Simulation summary

r²SCAN gives orthorhombic La4Cu3Au (No. 25) a plasma frequency ωp of 3.07 eV, an rms electron group velocity at EF of 3.53 ×10⁵ m/s, a product of electrical resistivity ρ and carrier mean free path λ of 20.1 ×10⁻¹⁶ Ω m², a smallest intraband plasma frequency of 2.78 eV, a maximum plasma energy ħω_p of 3.24 eV and a resistivity × MFP along the best axis of 17.3 ×10⁻¹⁶ Ω m².
r²SCAN predicts that monoclinic La8Cu2Al (No. 12) has a plasma frequency ωp of 2.59 eV, an rms electron group velocity at EF of 3.23 ×10⁵ m/s, a product of electrical resistivity ρ and carrier mean free path λ of 24.8 ×10⁻¹⁶ Ω m², a smallest intraband plasma frequency of 2.28 eV, a maximum plasma energy ħω_p of 2.88 eV and a resistivity × MFP along the best axis of 19.4 ×10⁻¹⁶ Ω m².
r²SCAN predicts that orthorhombic Ti3Ge (No. 59) has a plasma frequency ωp of 2.34 eV, an rms electron group velocity at EF of 2.42 ×10⁵ m/s, a product of electrical resistivity ρ and carrier mean free path λ of 23.6 ×10⁻¹⁶ Ω m², a smallest intraband plasma frequency of 2.10 eV, a maximum plasma energy ħω_p of 2.69 eV and a resistivity × MFP along the best axis of 18.7 ×10⁻¹⁶ Ω m².
r²SCAN predicts that La2FeRhSi2 (P-4m2) has a plasma frequency ωp of 1.74 eV, an rms electron group velocity at EF of 1.89 ×10⁵ m/s, a product of electrical resistivity ρ and carrier mean free path λ of 34.3 ×10⁻¹⁶ Ω m², a smallest intraband plasma frequency of 1.69 eV, a maximum plasma energy ħω_p of 1.84 eV and a resistivity × MFP along the best axis of 33.3 ×10⁻¹⁶ Ω m².
r²SCAN predicts that tetragonal Ni4Zn3Sn (No. 139) has a plasma frequency ωp of 5.81 eV, an rms electron group velocity at EF of 5.25 ×10⁵ m/s, a product of electrical resistivity ρ and carrier mean free path λ of 8.90 ×10⁻¹⁶ Ω m², a smallest intraband plasma frequency of 5.34 eV, a maximum plasma energy ħω_p of 6.65 eV and a resistivity × MFP along the best axis of 8.63 ×10⁻¹⁶ Ω m².
r2SCAN+rVV10 gives orthorhombic BaNiSb2 (No. 42) a plasma frequency ωp of 3.23 eV, an rms electron group velocity at EF of 4.46 ×10⁵ m/s, a product of electrical resistivity ρ and carrier mean free path λ of 23.0 ×10⁻¹⁶ Ω m², a smallest intraband plasma frequency of 1.01 eV, a maximum plasma energy ħω_p of 4.08 eV and a resistivity × MFP along the best axis of 15.5 ×10⁻¹⁶ Ω m².
r²SCAN gives LaCo2In (Pmma) a plasma frequency ωp of 2.40 eV, an rms electron group velocity at EF of 2.45 ×10⁵ m/s, a product of electrical resistivity ρ and carrier mean free path λ of 23.3 ×10⁻¹⁶ Ω m², a smallest intraband plasma frequency of 1.80 eV, a maximum plasma energy ħω_p of 2.67 eV and a resistivity × MFP along the best axis of 18.3 ×10⁻¹⁶ Ω m².
r²SCAN predicts that rhombohedral B6C (No. 166) has a plasma frequency ωp of 1.37 eV, an rms electron group velocity at EF of 2.46 ×10⁵ m/s, a product of electrical resistivity ρ and carrier mean free path λ of 75.8 ×10⁻¹⁶ Ω m², a smallest intraband plasma frequency of 1.24 eV, a maximum plasma energy ħω_p of 1.44 eV and a resistivity × MFP along the best axis of 75.1 ×10⁻¹⁶ Ω m².